With r²SCAN with half a core hole, we obtain for an O atom (neighbours In at 2.06 Å (which has 6 O), In at 2.09 Å (5 O), In at 2.12 Å (6 O), In at 2.36 Å (6 O)) in amorphous ternary oxide containing indium and gallium in a mole ratio of 2 to 1 (defect-free quenched configuration #4, spectral broadening 1 eV, measured ZnO peak used as the energy calibration standard) (remark: such values missed their lab check; a learned potential made the glass) a rising-edge energy at 0.25 Mb in the O K-edge absorption spectrum of 531.57 eV, an E_centroid (O K-edge XAS, 528–548 eV) of 538.79 eV, a 1st peak energy in O K-XANES (of 4 peaks) of 533.3 eV, an absorption peak position E_peak at the O K edge (peak 2 of 4) of 536.5 eV, an E_peak (O K-edge absorption, peak 3 of 4) of 539.7 eV and an O K-edge NEXAFS peak position (4th of 4) of 545.2 eV.
With r²SCAN with a full core hole, we obtain for an O atom (neighbours Ga at 1.83 Å (which has 4 O), Zn at 1.92 Å (3 O), Zn at 2.04 Å (4 O)) in low-density amorphous InGaZnO4 (5.24 g/cm³) (defect-free quenched configuration #6, spectral broadening 1 eV, measured ZnO peak used as the energy calibration standard) (remark: such values missed their lab check; a learned potential made the glass) a rising-edge energy at 0.25 Mb in the O K-edge absorption spectrum of 532.03 eV, an E_centroid (O K-edge XAS, 528–548 eV) of 538.73 eV, a 1st peak energy in O K-XANES (of 3 peaks) of 534.1 eV, an absorption peak position E_peak at the O K edge (peak 2 of 3) of 542.3 eV and an E_peak (O K-edge absorption, peak 3 of 3) of 545.7 eV.
Calculations on an O atom (neighbours Ga at 1.76 Å (which has 4 O), Ga at 1.77 Å (4 O); 3.58 Å from the defect) at an O vacancy (charge +2; the missing O was bonded to 3 Ga and 1 Zn; nearest metals Ga at 2.4 Å, Ga at 2.4 Å, Ga at 2.5 Å, Zn at 2.7 Å and Zn at 3.0 Å) in amorphous ternary oxide containing gallium and zinc in a mole ratio of 2 to 1 (convolved with a 1 eV broadening function, energies calibrated on the observed peak of ZnO) with r²SCAN with a full core hole (remark: such values missed their lab check; a learned potential made the glass; includes a lasting rearrangement of the glass) yield a rising-edge energy at 0.25 Mb in the O K-edge absorption spectrum of 531.51 eV, an E_centroid (O K-edge XAS, 528–548 eV) of 538.56 eV, a 1st peak energy in O K-XANES (of 3 peaks) of 534.3 eV, an absorption peak position E_peak at the O K edge (peak 2 of 3) of 538.4 eV and an E_peak (O K-edge absorption, peak 3 of 3) of 546.1 eV.
Calculations on an O atom (neighbours Ga at 1.88 Å (which has 5 O), In at 2.16 Å (5 O), In at 2.20 Å (5 O), Ga at 2.20 Å (5 O); 1.39 Å from the defect) at an O vacancy (charge 0; the missing O was bonded to 2 In and 2 Ga; nearest metals In at 1.8 Å, Ga at 2.1 Å, Ga at 2.1 Å, In at 2.6 Å and Ga at 3.3 Å) in amorphous ternary oxide containing indium and gallium in a mole ratio of 1 to 2 (convolved with a 1 eV broadening function, energies calibrated on the observed peak of ZnO) with r²SCAN with a full core hole (remark: such values missed their lab check; a learned potential made the glass) yield a rising-edge energy at 0.25 Mb in the O K-edge absorption spectrum of 532.09 eV, an E_centroid (O K-edge XAS, 528–548 eV) of 538.44 eV, a 1st peak energy in O K-XANES (of 4 peaks) of 533.5 eV, an absorption peak position E_peak at the O K edge (peak 2 of 4) of 534.9 eV, an E_peak (O K-edge absorption, peak 3 of 4) of 540.0 eV and an O K-edge NEXAFS peak position (4th of 4) of 542.4 eV.
With LAK with a full core hole on r²SCAN geometries, we obtain for an O atom (neighbours Ga at 1.83 Å (which has 4 O), Zn at 1.99 Å (4 O), Zn at 2.02 Å (4 O), Zn at 2.27 Å (5 O)) in amorphous Ga-Zn oxide (Ga:Zn = 1:5) (defect-free, quenched sample 6, 1 eV broadening, energy scale calibrated to ZnO's measured peak) (remark: such values missed their lab check; a learned potential made the glass) a rising-edge energy at 0.25 Mb in the O K-edge absorption spectrum of 531.68 eV, an E_centroid (O K-edge XAS, 528–548 eV) of 538.54 eV and a X-ray energy at which the O K-edge absorption has its only peak of 537.3 eV.
With r²SCAN with half a core hole, we obtain for an O atom (neighbours Ga at 1.85 Å (which has 4 O), Ga at 1.92 Å (5 O), Ga at 1.94 Å (4 O)) in amorphous ternary oxide containing indium and gallium in a mole ratio of 1 to 5 (defect-free quenched configuration #2, spectral broadening 1 eV, measured ZnO peak used as the energy calibration standard) (remark: such values missed their lab check; a learned potential made the glass) a rising-edge energy at 0.25 Mb in the O K-edge absorption spectrum of 533.20 eV, an E_centroid (O K-edge XAS, 528–548 eV) of 539.58 eV, a 1st peak energy in O K-XANES (of 2 peaks) of 534.8 eV and an absorption peak position E_peak at the O K edge (peak 2 of 2) of 545.2 eV.